Simulation summary

## MnScTiO4 (C2/m, monoclinic)
r2SCAN+U+rVV10 results
cell volume per atom: 12 Å^3/atom

## LiDyS2 (R-3m)
r2SCAN results
cell volume per atom: 20 Å^3/atom

## LiBe(SO4)F (Cc, monoclinic)
r2SCAN results
cell volume per atom: 11 Å^3/atom

## BaPb(CO3)2 (Pmn2_1, orthorhombic)
r2SCAN results
cell volume per atom: 14 Å^3/atom

## PbBiTe2Br (R-3m, rhombohedral)
r2SCAN+rVV10 results
cell volume per atom: 35 Å^3/atom

## Mn2Be2Al (I4/mmm, tetragonal)
r2SCAN results
cell volume per atom: 12 Å^3/atom

## RbPF6 (Pnnm, orthorhombic)
PBE results
cell volume per atom: 17 Å^3/atom

## Mn4AsCl5 (C2/m, monoclinic)
r2SCAN+U+rVV10 results
cell volume per atom: 22 Å^3/atom